Calculated properties

Ba2HgO4Sr (space group P2/m, #10) was studied in PET-OMat-S (machine-learned potential), where its G_Hill equals 28.82 GPa, its E_Hill equals 72.31 GPa, its νH equals 0.255, its longitudinal sound velocity vl (polycrystalline) equals 3.705 km/s, its vt (polycrystal) equals 2.126 km/s and its θD from elastic constants equals 257.3 K.
tungsten(IV) oxide (space group Fm-3m, #225) was studied in PET-OMat-S (machine-learned potential), where its G_Hill equals 136.0 GPa, its E_Hill equals 346.2 GPa, its second-order elastic constant C11 equals 482.1 GPa, its second-order elastic constant C12 equals 139.9 GPa, its second-order elastic constant C44 equals 116.6 GPa and its νH equals 0.273.
Within PET-OMAD-S (machine-learned potential), AlGa6N3Sb4 (space group Imm2, #44) is found to have a G_Hill of 19.57 GPa, an E_Hill of 54.35 GPa, a νH of 0.388, a longitudinal sound velocity vl (polycrystalline) of 4.289 km/s, a vt (polycrystal) of 1.832 km/s and a θD from elastic constants of 227.8 K.
NiCr2TiO6 (space group R3) was studied in PET-OMat-S (machine-learned potential), where its G_Hill equals 95.16 GPa, its E_Hill equals 244.3 GPa, its second-order elastic constant C11 equals 322.6 GPa, its second-order elastic constant C12 equals 136.1 GPa, its second-order elastic constant C13 equals 124.8 GPa and its second-order elastic constant C33 equals 283.9 GPa.
Bi2O7Sr2 (space group C2/m, #12) was studied in SevenNet-0 (machine-learned potential), where its G_Hill equals 12.97 GPa, its E_Hill equals 36.10 GPa, its νH equals 0.392, its longitudinal sound velocity vl (polycrystalline) equals 3.725 km/s, its vt (polycrystal) equals 1.573 km/s and its θD from elastic constants equals 194.1 K.
Within PET-OMat-S (machine-learned potential), CoPdPt2 (space group P4/mmm, #123) is found to have a G_Hill of 77.77 GPa, an E_Hill of 205.4 GPa, a second-order elastic constant C11 of 347.8 GPa, a second-order elastic constant C12 of 96.16 GPa, a second-order elastic constant C13 of 144.8 GPa and a second-order elastic constant C33 of 256.1 GPa.
Within PET-OMAD-S (machine-learned potential), BeMg3S4 (space group I-42m) is found to have a G_Hill of 23.14 GPa, an E_Hill of 61.88 GPa, a second-order elastic constant C11 of 83.81 GPa, a second-order elastic constant C12 of 53.44 GPa, a second-order elastic constant C13 of 53.46 GPa and a second-order elastic constant C33 of 80.80 GPa.
Within SevenNet-l3i5 (machine-learned potential), ordered HgGeP0.5As1.5 (space group Pc, #7) is found to have a G_Hill of 18.53 GPa, an E_Hill of 50.33 GPa, a frequency of the highest optical mode at Γ in the computed cell of 314.2 cm⁻¹, an energy relative to the C2 ordering with 50% unlike pairs of 1.115 meV/atom, a νH of 0.358 and a longitudinal sound velocity vl (polycrystalline) of 3.599 km/s.